DFT results

BaAg₁₀Ga₂ (space group Fmmm) by r2SCAN → mean Bader basin volume (Ba) 25.2 Å³, mean Bader basin volume (Ag) 19.4 Å³, mean Bader basin volume (Ga) 16.4 Å³
KMnBr₃ (space group Pnma) by r2SCAN+U+rVV10 → mean Bader basin volume (K) 21.0 Å³, mean Bader basin volume (Mn) 12.4 Å³, mean Bader basin volume (Br) 35.6 Å³
C₅H₉N₂O₈Y (space group C222₁) by r2SCAN+rVV10 → mean Bader basin volume (N) 17.5 Å³, mean Bader basin volume (H) 4.6 Å³, mean Bader basin volume (Y) 12.0 Å³, mean Bader basin volume (C) 6.5 Å³, mean Bader basin volume (O) 15.5 Å³
CaMg₈Ir₄ (space group I4/mmm) by r2SCAN → mean Bader basin volume (Ca) 14.6 Å³, mean Bader basin volume (Mg) 7.3 Å³, mean Bader basin volume (Ir) 41.1 Å³
ScTe₃ (space group P2₁/m) by r2SCAN+rVV10 → mean Bader basin volume (Sc) 11.7 Å³, mean Bader basin volume (Te) 36.0 Å³
Ce₂CrIrP₂O₂ (space group P4̄m2) by r2SCAN → mean Bader basin volume (Ce) 17.6 Å³, mean Bader basin volume (Cr) 10.7 Å³, mean Bader basin volume (Ir) 20.1 Å³, mean Bader basin volume (P) 19.8 Å³, mean Bader basin volume (O) 12.1 Å³
CaNi₂Cu₁₀ (space group Fmmm) by r2SCAN → mean Bader basin volume (Ca) 12.4 Å³, mean Bader basin volume (Ni) 12.3 Å³, mean Bader basin volume (Cu) 12.8 Å³
K₂EuO₃ (space group C2/c) by r2SCAN → mean Bader basin volume (K) 19.1 Å³, mean Bader basin volume (Eu) 15.0 Å³, mean Bader basin volume (O) 16.7 Å³
Cu₄(PO₄)₃ (space group C2/c) by r2SCAN → mean Bader basin volume (Cu) 9.5 Å³, mean Bader basin volume (P) 2.8 Å³, mean Bader basin volume (O) 13.5 Å³
Rb₅I₄Cl (space group Immm) by r2SCAN+rVV10 → mean Bader basin volume (Rb) 30.5 Å³, mean Bader basin volume (I) 63.0 Å³, mean Bader basin volume (Cl) 44.5 Å³
RbPrCr₂O₈ (space group P3̄m1) by r2SCAN → mean Bader basin volume (Rb) 27.0 Å³, mean Bader basin volume (Pr) 18.5 Å³, mean Bader basin volume (Cr) 7.4 Å³, mean Bader basin volume (O) 19.5 Å³
Cu₃PO₄ (space group P4̄3m) by r2SCAN → mean Bader basin volume (Cu) 13.0 Å³, mean Bader basin volume (P) 2.8 Å³, mean Bader basin volume (O) 11.9 Å³
RbAgCrO₄ (space group P31c) by r2SCAN → mean Bader basin volume (Rb) 26.7 Å³, mean Bader basin volume (Ag) 22.1 Å³, mean Bader basin volume (Cr) 7.3 Å³, mean Bader basin volume (O) 16.9 Å³
Eu₃In₂P₄ (space group Pnnm) by r2SCAN+rVV10 → mean Bader basin volume (Eu) 20.3 Å³, mean Bader basin volume (In) 20.7 Å³, mean Bader basin volume (P) 30.2 Å³
Sr₂MnGe₂O₇ melilite by r2SCAN+U → mean Bader basin volume (Sr) 17.7 Å³, mean Bader basin volume (Mn) 12.1 Å³, mean Bader basin volume (Ge) 8.5 Å³, mean Bader basin volume (O) 16.9 Å³
RbTl(H₂PO₄)₂ (space group P2₁) by r2SCAN → mean Bader basin volume (Rb) 26.9 Å³, mean Bader basin volume (Tl) 30.9 Å³, mean Bader basin volume (H) 1.2 Å³, mean Bader basin volume (P) 2.9 Å³, mean Bader basin volume (O) 17.5 Å³
C₁₄H₂₀N₂O₂S (space group P2₁) by r2SCAN+rVV10 → mean Bader basin volume (C) 9.2 Å³, mean Bader basin volume (H) 6.1 Å³, mean Bader basin volume (O) 18.5 Å³, mean Bader basin volume (N) 12.7 Å³, mean Bader basin volume (S) 5.4 Å³
DyPt₄In₄ (space group P6₃/mmc) by r2SCAN → mean Bader basin volume (Dy) 15.5 Å³, mean Bader basin volume (Pt) 23.1 Å³, mean Bader basin volume (In) 18.2 Å³
Eu₂B₅O₉(OH)·H₂O (space group P1) by r2SCAN → mean Bader basin volume (Eu) 18.5 Å³, mean Bader basin volume (H) 2.1 Å³, mean Bader basin volume (B) 1.3 Å³, mean Bader basin volume (O) 14.3 Å³
Sc₄ZnS₂ (space group Cmcm) by r2SCAN → mean Bader basin volume (Sc) 13.5 Å³, mean Bader basin volume (Zn) 33.3 Å³, mean Bader basin volume (S) 24.9 Å³
BaTeSe (space group Imm2) by r2SCAN+rVV10 → mean Bader basin volume (Ba) 28.9 Å³, mean Bader basin volume (Te) 40.9 Å³, mean Bader basin volume (Se) 36.0 Å³
SrScCu₂ (space group P4/mmm) by r2SCAN → mean Bader basin volume (Sr) 20.6 Å³, mean Bader basin volume (Sc) 12.2 Å³, mean Bader basin volume (Cu) 26.0 Å³
ScVSi (space group Pnma) by r2SCAN → mean Bader basin volume (Sc) 11.4 Å³, mean Bader basin volume (V) 14.4 Å³, mean Bader basin volume (Si) 25.1 Å³
CsPb₂GaCl₈ (space group P1̄) by r2SCAN+rVV10 → mean Bader basin volume (Cs) 37.0 Å³, mean Bader basin volume (Pb) 24.3 Å³, mean Bader basin volume (Ga) 8.9 Å³, mean Bader basin volume (Cl) 30.9 Å³